Calculated properties

Crystal	Space group	Theory	Remark	ΔH$_{mix}$ relative to WMoTe$_4$ (Cmm2) and HfMoTe$_4$ (Cmm2) [meV/atom]
monoclinic HfWMo₂Te₈	C2, No. 5	rVV10	doubtful: the cell and its end members may not have kept one structure	18.87